Within DFT-HSE06, a (100) slab of Ba$_{2}$Au [I4/mcm, No. 140] (d$_{slab}$ = 7.8 Å) is found to have a density of states within about 0.2 eV of the Fermi level of 0.668 states/eV per atom.
A neutral vacancy on the phosphorus sublattice in CsZn4P2As [P4/mmm, No. 123] (32-atom cell) was studied in MS0 (remark: doubtful), where its net spin moment of the cell equals 0.950 μB.
Within PET-OMAD-S (machine-learned potential), the (101) surface of ZnIn8 [I4/mmm] (8.2 Å film) is found to have a surface energy of 0.42 J/m2.
Within N12, Pd$_{7}$Sn$_{4}$Pb$_{4}$ [Pm, No. 6] (remark: doubtful: it includes the strain energy of another functional's geometry) is found to have a formation energy of -0.37 eV/atom.
Within DFT-HSE06, Cs$_{2}$In$_{2}$As$_{2}$O [C2/m, No. 12] is found to have a calculated band gap of 1.65 eV.
A neutral Mg vacancy (site 2 of 2) in Mg4Ta3TiN8 [R-3m] (32-atom cell) was studied in DFT-PBEsol, where its density of states within about 0.4 eV of the Fermi level equals 0.251 states/eV per atom.
The (010) surface of V3Mo2Ru [Cmmm] (6.4 Å film) was studied in DFT-r2SCAN, where its mean distance to the nearest neighbour equals 2.557 Å, its distance between the film's outermost nuclei equals 4.301 Å and its shortest distance between two atoms equals 2.529 Å.
Pb at the Co position in C15 NbCo$_{2}$ (1/16 substitution) was studied in PET-OMat-S (machine-learned potential), where its substitution energy equals 2.19 eV.